{"compound": "Mo(110)-(2×1) with 0.5 ML of O in threefold hollow sites", "system": "surface Mo atom (bonded to 2 O and 10 Mo, and to O of the adsorbate; 1.1 Å below the adsorbate-free surface's top heavy atom) beside intact adsorbed acetylacetone (enol), adsorbed at a surface density of 0.89 × 10¹⁴ per cm²", "method": "PBEsol ΔSCF on r2SCAN+rVV10 geometries", "remark": "its lab check passed, but had no case like this; at best metastable, as a reacted form is lower", "molybdenum 3d5/2 electron binding energy below the Fermi level after calibration against a single experimental peak [eV]": 228.36, "E_B(Mo 3d5/2) − E_B(substrate Mo 3d5/2) [eV]": 0.47}